Q: What does PBEsol+DMFT give for tetragonal FeRuNi2Au4 (P4mm, no. 99) (2/2 superlattice)?
A: The maximum long-time d-shell magnetic moment in the paramagnetic phase is 2.545 Bohr magnetons and the largest instantaneous d-shell magnetic moment is 2.751 Bohr magnetons.

Q: What does PBEsol+DMFT give for TaNiP (Pnma)?
A: The maximum long-time d-shell magnetic moment in the paramagnetic phase is 0.014 Bohr magnetons, the largest instantaneous d-shell magnetic moment is 0.982 Bohr magnetons and the quasiparticle mass enhancement 1/Z is 1.075.